crystal; symmetry; case; method; remark; result
MoNbTaW(110); #99; 4.5 Å thick film; HSE06; -; density of states within about 0.2 eV of the Fermi level 0.907 states/eV per atom
Co3TaTi4; #123; -; HSE06; -; density of states within about 0.4 eV of the Fermi level 0.717 states/eV per atom
Lu4O9Sr3; #146; -; r2SCAN; -; calculated band gap 3.81 eV
InNOZn(010); #26; 17.4 Å thick film; r2SCAN; -; ionization potential 5.57 eV
MoRhTaTi; #216; manganese dopant on a molybdenum site (MnMo), sublattice concentration 1/8; PBEsol; -; density of states within about 0.4 eV of the Fermi level 0.623 states/eV per atom
Ga2Sr5(001); #15; 4.0 Å thick film; PBEsol; -; density of states within about 0.2 eV of the Fermi level 1.520 states/eV per atom
BiHfZr(001); #62; 14.2 Å thick film; HISS+SOC; -; calculated band gap 0.00 eV
Mg3O8Zn5; #160; antimony dopant on a magnesium site (SbMg) (site 3 of 3), sublattice concentration 1/9; HSE06; doubtful: the run may have ended in a false, metastable or unconverged electronic or spin state; calculated widest gap near the Fermi level 2.246 eV